Simulation summary

Crystal & Symmetry & System & Method & Result & measured \\
\hline
Sr12Zn6In & Im-3 & - & r²SCAN & field gradient Vzz (Sr) 2.93 ×10²¹ V/m²; field gradient's asymmetry (Sr) 0.31; quadrupole coupling size (Sr) 21.6 MHz; highest NQR line (Sr) 3.57 MHz; field gradient Vzz (Zn) 3.58 ×10²¹ V/m²; field gradient's asymmetry (Zn) 0.70 & - \\
Y3NiZn3Ge2 & P-62m, #189 & - & r²SCAN & absorption of a small sphere in water (400 to 700 nm) 13 μm²/μm³; absorption of a small sphere in water (700 to 1350 nm) 4.6 μm²/μm³ & - \\
Na2BiInO4 & P2/m, #10 & - & r2SCAN shifted to the HSE06 gap & refractive index at 589 nm (perpendicular to the ab plane) 2.10; refractive index at 589 nm (along b) 2.23; refractive index at 589 nm (along a) 2.29 & - \\
Sr3Ni3Zn & Cmcm, #63 & - & r²SCAN & width of hyperbolic range 0.00 eV; mean interband ε2 from 800 to 2500 nm 30 & - \\
Tl3Al2(PO4)3 & Pnma, #62 & - & HSE & computed least direct gap 4.67 eV; computed band gap with spin-orbit coupling 4.47 eV; computed least direct gap with spin-orbit coupling 4.47 eV & - \\
BaIn6Ga2 & P4/mmm, #123 & - & r²SCAN & field gradient Vzz (Ba) 3.96 ×10²¹ V/m²; field gradient's asymmetry (Ba) 0.00; quadrupole coupling size (Ba) 22.6 MHz; highest NQR line (Ba) 11.3 MHz; field gradient Vzz (Ga) -0.27 ×10²¹ V/m²; field gradient's asymmetry (Ga) 0.00 & - \\
Li5RuO5 & C2/m & - & r²SCAN & volume 9 Å³ per atom & - \\
MgSb2 & Immm, #71 & - & r2SCAN+rVV10 & interband ε2 (3 eV) 16; interband ε2 (5 eV) 5.7 & - \\
LaRhGa11 & C2/m & - & r²SCAN & electrons per atom (filled shells, Ga 4s) 1.1; band centre from the Fermi level (filled shells, Ga 4s) -5.95 eV; electrons per atom (filled shells, Ga 4p) 1.9; band centre from the Fermi level (filled shells, Ga 4p) -4.24 eV & - \\
CaIrGeSi2 & I4mm, #107 & - & r²SCAN & mean Bader basin volume (Ca) 13.3 Å³; mean Bader basin volume (Ir) 27.3 Å³; mean Bader basin volume (Ge) 20.4 Å³; mean Bader basin volume (Si) 14.4 Å³ & - \\
NpOCl2 & Immm, #71 & - & r2SCAN+rVV10 & electron mass (along b) 7.5 m_e; electron mass (along a) 9.0 m_e & - \\
cobalt carbonate & R-3c, #167 & - & r2SCAN+U & energy above hull 0.0 meV/atom; density 4.22 g/cm³ & density 4.13 g/cm³ (given as relative density) \\
C16H19FO & P21 & - & r2SCAN+rVV10 & electrons per atom (filled shells, C 2p) 2.9; band centre from the valence band top (filled shells, C 2p) -4.49 eV; electrons per atom (filled shells, H 1s) 0.7; band centre from the valence band top (filled shells, H 1s) -4.90 eV; electrons per atom (filled shells, O 2p) 4.6; band centre from the valence band top (filled shells, O 2p) -3.66 eV & - \\
Pa2ICl8 & C2/m, #12 & - & r2SCAN+rVV10 & mean electron effective mass 4.00 electron masses & - \\
Na2AgPaSe4 & P2/m, #10 & - & r2SCAN+rVV10 & volume 24 Å³ per atom & - \\
YTi4Ru5 & P4/mmm, #123 & Mössbauer hyperfine parameters of 99Ru & r²SCAN & mean isomer shift against Ru metal 0.00 mm/s & - \\
Pd8Al2Sb & Imm2 & - & r²SCAN & states at the Fermi level 0.41 per eV per atom & - \\
Cu6ZnGa2 & C2/m, #12 & - & r²SCAN & absorption of a small sphere in water (400 to 700 nm) 21 μm²/μm³; absorption of a small sphere in water (700 to 1350 nm) 2.0 μm²/μm³ & - \\
La3Bi2Sb & Immm & - & r2SCAN+rVV10 & colour CIELAB (L*) 68; colour CIELAB (a*) -1; colour CIELAB (b*) -1; colour CIELAB (C*) 1 & - \\
Ge2O3F2 & P-1, #2 & - & r2SCAN shifted to the HSE06 gap & onset of direct absorption at 1 per μm 3.82 eV; computed onset above band gap 0.35 eV; onset of direct absorption at 10 per μm 5.68 eV; direct absorption at 589 nm 0.00 per μm; efficiency of an ideal solar cell 0.5 μm thick by direct absorption 0.2 % & - \\
K2Pa2PuSe6 & C2/m & - & r2SCAN+rVV10 & magnetisation 0.26 T; spin polarisation at Fermi level 100 % & - \\
Ba2Pd4In3Ga & P-4m2 & - & r²SCAN & states at the Fermi level 0.56 per eV per atom & - \\
Ca2In5Sn & Pbam, #55 & Mössbauer hyperfine parameters of 119Sn & r²SCAN & isomer shift against CaSnO3 or SnO2 (Sn) 2.41 mm/s; quadrupole splitting (Sn) -1.41 mm/s; field gradient Vzz (Sn) 16.9 ×10²¹ V/m²; field gradient's asymmetry (Sn) 0.12 & - \\
VFe4Ir & C2/m, #12 & - & r²SCAN & site moments (V) -1.72 μB; site moments (Ir) 0.68 μB & - \\